First-principles data

compound & space group & case & method & remark & result \\
\hline
InGaAlSb3 & P3m1, trigonal & neutral F interstitial, 24 atoms/cell & GGA-PBE & - & maximum atomic displacement in the host lattice 0.997 angstrom \\
Nb2WCN2 & Amm2, orthorhombic & - & SevenNet-l3i5 (machine-learned potential) & - & V/N 11.2 Å3/atom \\
Al6P2AsSb3 & Pmm2, orthorhombic & neutral vacant Sb site (site 3 of 3), 48 atoms/cell & GGA-PBEsol & doubtful: the moment doesn't fit the electron count, so bands are partly filled on this k-mesh & calculated energy separation between the highest filled and lowest empty states 0.000 eV \\
CoCu4 & C2/m, monoclinic & (100) facet, film 11.0 angstroms in thickness & GGA-PBEsol & - & work function φ 4.75 eV \\